1. SrHN [Cmcm], (100) surface, 12.9 Å film: HSE06 surface energy 0.43 J/m²
2. copper gallium tungsten oxide CuGaW₂O₈ [No. 15], substitutional F impurity at the O site (next to 1 Cu and 2 W), substituted fraction x = 1/32: PBEsol+DMFT largest lasting moment of a d shell in the paramagnet 0.000 μB, largest instantaneous moment of a d shell 0.234 μB
3. hafnium zirconium carbide HfZr₂C₃ [No. 164], (101̄0) surface plane, 8.5 Å thick film: WC density of states within about 0.2 eV of the Fermi level 0.557 states/eV per atom
4. ordered InP₀.₆₂₅As₀.₃₇₅ [No. 8]: DD-r²SCANH calculated widest gap near the Fermi level 1.040 eV, calculated gap between filled and empty levels 1.040 eV
5. GdVO3 [Pnma], (100) surface, 5.6 Å film: r²SCAN (remark: not the ground state) magnetic moment 1.80 μB per atom
6. Ba-Ag-In compound BaAg₃In [No. 107]: SCAN+rVV10 calculated band gap 0.00 eV
7. AuSbTe [No. 15], substitutional Bi impurity at the Te site, substituted fraction x = 1/12: r²SCAN lattice constant a 12.10 Å, lattice constant b 4.717 Å, lattice constant c 12.55 Å, mean distance from the doped site to its 6 nearest neighbours 3.231 Å, change in volume per atom -0.991 %
8. W-Pd-Cu compound WPd₃Cu₂ [No. 123], substitutional Cr impurity at the W site, substituted fraction x = 1/4: HSE06 (remark: doubtful) net spin moment of the cell 2.748 μB
9. chromium bromide CrBr₂ [No. 136], (001) surface plane, 7.5 Å thick film: GGA-PBEsol magnetic moment 1.33 μB per atom
10. Cu-Sn-Bi compound CuSnBi [No. 216], neutral Bi-on-Cu antisite defect, 24-atom supercell, referenced to the pure elements: GGA-PBEsol formation energy 1.36 eV
11. GeF₂ [No. 19], substitutional Sn impurity at the Ge site, x_Sn = 25%: HSE06 calculated widest gap near the Fermi level 4.736 eV, calculated gap between filled and empty levels 4.736 eV
12. RbBr₂Cl(010) slab [No. 8], 12.8 Å thick film: GGA-PBEsol surface energy 0.07 J/m²
13. YIr3 [C2/m]: GGA-PBEsol volume 17.2 Å³ per atom
14. tetragonal YOCl(100) slab [No. 129], 5.8 Å thick film: r²SCAN mean distance to the nearest neighbour 2.400 Å, distance between the film's outermost nuclei 4.447 Å, shortest distance between two atoms 2.170 Å
15. In₃GaAl₄Sb₃As₅ [No. 6]: GGA-PBEsol energy of mixing from In3GaAl4Sb8 and In3GaAl4As8 in the Pm structure 19.26 meV/atom
16. 3R-TaSe₂, substitutional Bi impurity at the Ta site, x_Bi = 11.1%: MS-PBEl density of states within about 0.4 eV of the Fermi level 0.536 states/eV per atom
17. Ag-Al compound Ag₇Al [No. 123], substitutional Zn impurity at the Al site, substituted fraction x = 1/4: r²SCAN substitution energy 0.02 eV
18. rubidium cobalt nickel sulfide Rb₂Co₂NiS₄ [No. 69], substitutional Au impurity at the Ni site, substituted fraction x = 1/4: HSE06 lattice constant a 5.885 Å, lattice constant b 10.10 Å, lattice constant c 14.21 Å, mean distance from the doped site to its 4 nearest neighbours 2.454 Å, change in volume per atom 2.121 %
19. Pb₇Se₆Te(100) slab [No. 12], 13.6 Å thick film: HSE06 calculated band gap 1.36 eV
20. MgAu6Ge [P4/mmm], Sn substituting for Ge, 1 in 4: GGA-PBEsol density of states within about 0.4 eV of the Fermi level 0.361 states/eV per atom
21. IrPTe(001) slab [No. 14], 6.0 Å thick film: vdW-DF-C09 (remark: doubtful: it includes the strain energy of another functional's geometry) surface energy 1.31 J/m²
22. hafnium nitride Hf₂N [No. 164], (112̄0) surface plane, 14.4 Å thick film: HSE06 work function 3.10 eV
23. WPt2Ni, (100) film, about 10 Å thick ({110} on the underlying tetragonal axes), with Pd for the outermost Ni: GAM work function 5.06 eV
24. Sc3O [P63/mcm], neutral Sc vacancy, 24-atom cell: HISS density of states within about 0.4 eV of the Fermi level 0.695 states/eV per atom